Simulation summary

1. CsNaSeF6 [P312], under biaxial strain of -1% in the (0001) plane: HSE06 calculated smallest direct gap 5.892 eV
2. hexagonal NbB2, shear strain of +1.2% between the [11-20] and [0001] directions: PBEsol lowest optical phonon at the zone centre (negative if imaginary) 431.5 cm⁻¹
3. TaRhNi4 [F-43m], under biaxial strain of +1.5% in the (001) plane: HSE06 density of states within about 0.2 eV of the Fermi level 0.633 states/eV per atom, energy relative to the unstrained cell 6.608 meV/atom, mean in-plane stress, positive in tension 5.869 GPa
4. FeCu2Zn4 [I4/mmm]: PET-OMat-S (machine-learned potential) elastic constant C44 22.42 GPa, Poisson's ratio (Hill average) 0.409, longitudinal speed of sound in a polycrystal 3.887 km/s, transverse speed of sound in a polycrystal 1.523 km/s, elastic Debye temperature 211.6 K
5. MgVO3 [Cmcm], +1.6% biaxial strain in the (100) plane: PBEsol+SOC largest spin moment on one atom 0.993 μB, largest orbital moment on one atom, in size 0.012 μB
6. ordered Zr0.5Hf1.5AlC [P3m1]: PET-OMAD-S (machine-learned potential) formation energy -0.73 eV/atom
7. CuAgS2C2O6F6 [R3]: HSE06+D3(BJ) calculated band gap 3.91 eV
8. Cs2K2Mg4SbAs3 [I4mm], +1.5% biaxial strain in the (001) plane, other dimensions held: DD-r²SCANH calculated band gap 2.04 eV
9. Sn2Ge3Si3 [Pm]: AM05 density of states within about 0.4 eV of the Fermi level 0.058 states/eV per atom
10. La3Y3Au4Zn2 [I4/mmm]: r²SCAN volume 24.9 Å³/atom
11. CuAgCdGeS2Te2 [C2]: HSE06 calculated band gap 0.71 eV
12. Hf2TaAlC4 [Pmmm]: PBEsol formation energy -0.53 eV/atom
13. PbGe2Te3 [Cm], under biaxial strain of -2% in the (001) plane: DD-r²SCANH calculated band gap 0.75 eV
14. B2Al4P5As [P3m1], under biaxial strain of -0.75% in the (0001) plane: PBEsol volume 17.6 Å³/atom
15. CsGaSe2 [C2/c], under 1.5 GPa: LDA volume 28.8 Å³/atom
16. FeMn4 [I4/m]: SevenNet-0 (machine-learned potential) (remark: not the ground state) bulk modulus 252 GPa